With r2SCAN+rVV10, we obtain for a free-standing (110) film of 8 cation layers cut from monoclinic (P21/c) Hf0.5Zr0.5O2 (Hf and Zr in alternate planes, with 4 H2O taken up on each face per 38 Å² cell) (remark: not checked against measurements; some molecules are loosely bound and turn easily; sensitive to the arrangement of H) an out-of-plane distance between metal-ion layers 1 and 2, numbered from the termination with the higher vacuum level of 1.548 Å, an out-of-plane distance between metal-ion layers 2 and 3, numbered from the termination with the higher vacuum level of 2.080 Å, an out-of-plane distance between metal-ion layers 3 and 4, numbered from the termination with the higher vacuum level of 1.535 Å, an out-of-plane distance between metal-ion layers 4 and 5, numbered from the termination with the higher vacuum level of 2.095 Å, an out-of-plane distance between metal-ion layers 5 and 6, numbered from the termination with the higher vacuum level of 1.535 Å and an out-of-plane distance between metal-ion layers 6 and 7, numbered from the termination with the higher vacuum level of 2.081 Å.

Calculations on a T-phase (P42/nmc) ZrO$_{2}$ (110) film with 4 layers of metal ions and vacuum on both sides (indexed with a = 3.6 Å, b = 3.6 Å, c = 5.2 Å, no adsorbates, symmetry imposed) with r2SCAN+rVV10 (remark: not checked against measurements; keeps its phase only while its symmetry is held) yield an interlayer separation Δz between cation planes 1 and 2 (plane 1 at the surface, two-face average) of 2.605 Å and an interlayer separation Δz between cation planes 2 and 3 (plane 1 at the surface, two-face average) of 2.581 Å.